Calculated properties

When VWO4 [Pbcn] is calculated with r2SCAN+U, the NN W–O separation is 1.91 angstrom and the NN V–O separation is 1.97 angstrom.

When KLuBeS3 [Cmcm] is calculated with r²SCAN, the NN Be–S separation is 2.08 angstrom, the NN Lu–S separation is 2.65 angstrom and the NN K–S separation is 3.24 angstrom.

When NaBa4U3O12 [Im-3m] is calculated with r2SCAN+U, the NN U–O separation is 2.02 angstrom, the NN Na–O separation is 2.37 angstrom and the NN Ba–O separation is 3.10 angstrom.

We ran r2SCAN+rVV10 on C15H12CoN6O3 [P-1] and found that its NN O–H separation is 0.98 angstrom, its NN C–H separation is 1.09 angstrom, its NN C–N separation is 1.16 angstrom, its minimum C–C interatomic distance is 1.38 angstrom, its NN Co–N separation is 2.04 angstrom and its NN Co–O separation is 2.06 angstrom.

When Mg5TiRh6 [Cmmm] is calculated with r²SCAN, the NN Ti–Rh separation is 2.60 angstrom and the NN Mg–Rh separation is 2.64 angstrom.

When CaYbI4 [P2/m] is calculated with r2SCAN+rVV10, the NN Yb–I separation is 3.11 angstrom and the NN Ca–I separation is 3.12 angstrom.

We ran r²SCAN on Ba3Pt7B2 [R-3m] and found that its NN Pt–B separation is 2.18 angstrom, its minimum Pt–Pt interatomic distance is 2.81 angstrom and its NN Ba–Pt separation is 3.22 angstrom.

We ran r²SCAN on BaPt4CuSn2 [R-3m] and found that its NN Pt–Cu separation is 2.55 angstrom, its NN Pt–Sn separation is 2.63 angstrom and its NN Ba–Pt separation is 3.43 angstrom.

When Pt6Ge5 [P21/m] is calculated with r²SCAN, the NN Pt–Ge separation is 2.41 angstrom.

We ran r²SCAN on HfAg3 [P4/nmm] and found that its minimum Ag–Ag interatomic distance is 2.87 angstrom and its minimum Hf–Hf interatomic distance is 3.03 angstrom.

When RbBa2US5 [Immm] is calculated with r2SCAN+rVV10, the NN U–S separation is 2.57 angstrom, the NN Ba–S separation is 3.08 angstrom and the NN Rb–S separation is 3.79 angstrom.

We ran r²SCAN on BaCu2S2 [I4_1/amd] and found that its NN Cu–S separation is 2.14 angstrom and its NN Ba–S separation is 3.16 angstrom.

We ran r²SCAN on Rh4SnAs3 [Imm2] and found that its NN Rh–As separation is 2.38 angstrom and its NN Rh–Sn separation is 2.78 angstrom.

When Y3InSe6 [Cmc2_1] is calculated with r2SCAN+rVV10, the NN In–Se separation is 2.55 angstrom and the NN Y–Se separation is 2.80 angstrom.

We ran r2SCAN+U on CaCu2GaF8 [C2/m] and found that its NN Ga–F separation is 1.90 angstrom, its NN Cu–F separation is 1.96 angstrom and its NN Ca–F separation is 2.18 angstrom.

When Pt3Cd [Cmmm] is calculated with r²SCAN, the NN Pt–Cd separation is 2.81 angstrom and the minimum Pt–Pt interatomic distance is 2.81 angstrom.

When FeSi [P21/c] is calculated with r²SCAN, the NN Fe–Si separation is 2.31 angstrom.

We ran r2SCAN+U on TlMn(CO3)2 [P-1] and found that its NN C–O separation is 1.26 angstrom, its NN Mn–O separation is 1.94 angstrom and its NN Tl–O separation is 2.83 angstrom.

When SrRhIrO6 [P312] is calculated with r²SCAN, the NN Ir–O separation is 1.93 angstrom, the NN Rh–O separation is 1.97 angstrom and the NN Sr–O separation is 2.52 angstrom.

When ι-Ce7O12 is calculated with r2SCAN+U, the NN Ce–O separation is 2.26 angstrom.

When Sr2Mn12As7 [P-6] is calculated with r²SCAN, the NN Mn–As separation is 2.48 angstrom and the NN Sr–As separation is 3.13 angstrom.

When LiYPdGe [F-43m] is calculated with r²SCAN, the NN Li–Y separation is 2.81 angstrom, the NN Pd–Ge separation is 2.81 angstrom and the NN Y–Pd separation is 2.81 angstrom.

When CuRhO3 [Cmmm] is calculated with r2SCAN+U, the NN Cu–O separation is 1.84 angstrom and the NN Rh–O separation is 1.96 angstrom.

We ran r²SCAN on Cs3PaF8 [I4/mmm] and found that its NN Pa–F separation is 2.22 angstrom and its NN Cs–F separation is 3.01 angstrom.

We ran r2SCAN+rVV10 on La6SnAs2Te3 [C2/m] and found that its NN La–As separation is 3.05 angstrom, its NN La–Sn separation is 3.16 angstrom and its NN La–Te separation is 3.24 angstrom.

We ran r²SCAN on Nb5Ga2Ge [I4/mcm] and found that its minimum Ga–Ga interatomic distance is 2.51 angstrom, its NN Nb–Ga separation is 2.63 angstrom and its NN Nb–Ge separation is 2.76 angstrom.

When Cu3Ag [P2_1/m] is calculated with r²SCAN, the minimum Cu–Cu interatomic distance is 2.51 angstrom and the NN Cu–Ag separation is 2.60 angstrom.

When LiTlSrCl4 [P21/m] is calculated with r2SCAN+rVV10, the NN Li–Cl separation is 2.28 angstrom, the NN Sr–Cl separation is 2.90 angstrom and the NN Tl–Cl separation is 3.12 angstrom.

When Nd3AgSiSe7 [P63] is calculated with r2SCAN+rVV10, the NN Si–Se separation is 2.25 angstrom, the NN Ag–Se separation is 2.54 angstrom and the NN Nd–Se separation is 2.98 angstrom.

We ran r2SCAN+rVV10 on MnPd2Te6 [C2/m] and found that its NN Pd–Te separation is 2.67 angstrom and its NN Mn–Te separation is 2.70 angstrom.

When MgPt6Ga8 [R-3] is calculated with r²SCAN, the NN Pt–Ga separation is 2.50 angstrom and the NN Mg–Pt separation is 2.68 angstrom.

When HfIr6Zn5 [Cmmm] is calculated with r²SCAN, the NN Ir–Zn separation is 2.57 angstrom and the NN Hf–Ir separation is 2.68 angstrom.